Computed values

MgInAlO$_{4}$ in R3m by HSE06+BSE -> refractive index n at 589 nm with electron-hole interaction 1.896